tetragonal iridium oxide (IrO₂) (P4₂/mnm), Ir-site Ta (TaIr) / RPBE on r2SCAN geometries (remark: not checked against measurements) / dissolution energy of Ta with elemental bulk Ta and Ir as reference states -5.94 eV
tetragonal dititanium nitride (Ti₂N) (P4₂/mnm), interstitial S diffusion, kick-out configuration with S in place of N at the energy minimum, transport along the fastest axis [001], 1 bar S₂ atmosphere, hypothetical dilute solution with no compound forming / PBEsol + harmonic transition-state theory on rescaled r2SCAN geometries and vibrations (remark: not checked against measurements; the lowest interstitial has a host atom off its site, which may take a high barrier to reach; in the undisturbed crystal it would dissolve less, bind to vacancies more strongly and perhaps move faster; one saddle of the network is mostly a move of host atoms, with an assumed prefactor; reaching this path from the most stable site may cost more; beyond the dilute limit, so only a formal value) / log10 P (permeability in atoms/m/s, T = 100 °C) 21.7 / log10 P (permeability in atoms/m/s, T = 400 °C) 19.5 / log10 P (permeability in atoms/m/s, T = 800 °C) 18.6
zinc-blende gallium phosphide, Ga on the P site (GaP), spin-polarized, total moment 2 μB at charge state 0 and 1 μB at charge state -1 / HSE06 (remark: the spin is unsure; the carrier changes its orbital on the way; from an extrapolated curve; such barriers missed their lab check, and real ones can be far lower) / classical barrier for electron capture at charge state 0 (configuration-coordinate diagram) 0.87 eV / classical hole capture barrier at charge -1 from the configuration coordinate diagram 0.44 eV
rutile germanium dioxide (P4₂/mnm), Ge-site Fe (FeGe), charge -1, spin 5/2, about D2h symmetry, nucleus: O with 2 Ge at 1.84 to 1.85 Å and 1 Fe at 1.96 Å, 1.96 Å from the atom with the most spin, mean of 4 alike / r2SCAN on HSE06 geometries (remark: the sign means little, as η is near 1) / ¹⁷O nuclear quadrupole coupling e²Qq/h 6.11 MHz
substitutional hafnium (Hf_Al) near the interface in an amorphous HfO₂-on-Al₂O₃ stack, both layers amorphous, 1.1 Å from interface 1 in a-Al₂O₃, coordinated by 5 O / r2SCAN (remark: one site in one model; one charge is only metastable; the glass itself may hold the carrier; the same calculation in HSE06 missed its lab check) / defect level (+1/0) above EV of a-HfO₂ 4.39 eV
aqueous-phase [MoO₂(C₃H₂O₄)(C₃H₃O₄)(H₂O)]−, distorted octahedral, singlet, ligand bound by 3 carboxyl O, protonated at carboxyl O; ligand, in any protonation state: malonate / ωB97M-V/SMD//B3LYP-D4 with no outer waters / min. Wiberg BO for Mo–O(carboxyl) 0.38 / highest Mo–O(carboxyl) Wiberg bond order 0.57 / lowest Wiberg bond index (WBI) among the molybdenum–oxo bonds 1.75 / maximum Mo–O(oxo) Wiberg bond index (WBI) 1.80 / WBI(Mo–OH₂) 0.17
an extra Rh atom in amorphous Si2N2O, charge 0, mean over cells' lowest sites / DD-PBE0 on r2SCAN geometries (remark: not checked against measurements; a learned potential made the glass; the guest binds to a flaw of the glass in some cells) / formation energy with μ_Rh set to the energy of an isolated Rh atom -2.72 eV
initially bare Si(100), with buckled dimers (p(2×2)), after adding 10.2 Cl per nm², one impact of a neutral 15 eV Ar atom, incident along the normal, aimed at a point 0.1 Å from the middle of the widest gap between the top atoms, on a line that passes 0.29 Å from Cl 1.1 Å below the top and 0.60 Å from Si 3.0 Å below the top, slab at 0 K, depths below the host's highest atom, negative above it / r2SCAN molecular dynamics (remark: one trajectory, not a mean) / E_kin of the slab at 1.3 fs 0.00 eV / E_kin of the slab at 8.9 fs 0.00 eV / E_kin of the slab at 16.7 fs 0.02 eV / E_kin of the slab at 25.2 fs 1.02 eV / E_kin of the slab at 29.7 fs 3.57 eV / E_kin of the slab at 53.5 fs 11.44 eV
amorphous InGaZnO4, H atom (of a hydroxyl; nearest O at 0.970 and 2.41 Å; its O has Zn at 2.03 Å (which has 4 O), Zn at 2.07 Å (5 O), In at 2.35 Å (6 O)) at interstitial H (charge +1; as a hydroxyl; nearest metals In at 2.5 Å, Zn at 2.5 Å, Zn at 2.5 Å, Ga at 2.8 Å and Zn at 3.1 Å) / r2SCAN (remark: such values missed their lab check, which had only other elements; a learned potential made the glass) / ²H quadrupole coupling C_Q (eQV_zz/h) 0.289 MHz / quadrupole asymmetry parameter η 0.02
a single Nb adatom on Ti(0001), unreacted with the surface / RPBE (remark: the same calculation in r2SCAN+rVV10 missed its lab check; the slab's magnetism may be an artefact) / Eb = E_slab + E_atom − E_slab+atom 4.96 eV
tetragonal zirconium silicate (ZrSiO₄) (I4₁/amd), O-site F (FO), spin-polarized, total moment 0 μB at charge state +1 and 1 μB at charge state 0 / HSE06 (remark: one charge is never the lowest (negative U); from an extrapolated curve; such barriers missed their lab check, and real ones can be far lower) / classical barrier for electron capture at charge state +1 (configuration-coordinate diagram) 0.01 eV / non-radiative electron-capture barrier by Marcus theory, starting from charge state +1 0.02 eV
Cl-decorated Σ19 (331)[11̄0] symmetric tilt GB in face-centred cubic Cu, on Cu sites, solute coverage 0.9 atoms/nm² / PBEsol + Landauer transport (remark: the same calculation in r2SCAN missed its lab check on pure metals' clean boundaries; may not be converged) / excess specific resistance relative to the clean boundary 0.117 fΩ m² / area-specific resistance 0.369 fΩ m² / mean reflection coefficient for electrons 29.9 % / conductance per area from the Landauer formula 0.8107 ×10¹⁵ S/m²
Pbca-ZrO₂ (antipolar orthorhombic polymorph), epitaxially strained to the (011) plane of the polar phase at -1% biaxial strain, in its own lowest-energy orientation / LDA (remark: not checked against measurements) / energy relative to the polar o-phase (Pca2_1) film -14.9 meV per formula unit
uncovered (111) face of aluminum, band of the skeletal bend at N bonded to Al, two C and Hf (mixed with the Hf-N stretch of N bonded to Al, two C and Hf; Al-N stretch of N bonded to Al, two C and Hf; the lower in wavenumber of 2 such; one mode per cell) at the reacting site after the step Hf(NMe2)4 → Hf(NMe2)3* + NMe2*, 1.1 nm² surface cell / r2SCAN+rVV10 (remark: such values missed their lab check in r2SCAN+rVV10; the product may have lower forms) / wave number (harmonic) 428 cm^-1 / harmonic wavenumber after deuteration (H → D) 391 cm^-1
amorphous In-Ga-Zn oxide (In:Ga:Zn = 4:1:1), In atom (bonded to 6 O; 3.40 Å from the defect) at an O vacancy with one H 4.2 Å away (charge -1; as H on metal; the missing O was bonded to 1 In and 2 Ga; the metals nearest to the vacant site are Zn at 1.7 Å, In at 1.8 Å, In at 2.3 Å, In at 2.4 Å and Ga at 3.5 Å) / r2SCAN (remark: not checked against measurements; a learned potential made the glass; metals trap two of the electrons, and in HSE06 such forms are almost never as stable as charge +1; without the cell's charged background, about 0.2 eV higher per unit of positive charge; with the core hole its sign may differ) / In 1s binding energy shift in the initial-state approximation, relative to the In mean in the pristine film -0.12 eV / initial-state In 1s core-level shift (CLS) from the same atom's binding energy in the pristine structure -0.05 eV
aqueous peracetic acid–HF oxidation of the Si–H bond of Si(GeH₃)₃–H as a molecular model of SiGe, +3 explicit H2O, [preassociated etchant] = 1 M, one-step oxidation / ωB97M-V/C-PCM//B3LYP-D4 (remark: this method missed its lab check) / G_rel of the reactant complex (RC) at 25 °C, with the infinitely separated reactants set to zero 35.7 kJ mol⁻¹ / relative Gibbs free energy of the TS (separated reactants = 0, 25 °C, forms Si-O and H-O, breaks Si-H and O-O, transfers 4 H) 147.0 kJ mol⁻¹ / product-complex free energy at 25 °C, referenced to the free reactants -377.9 kJ mol⁻¹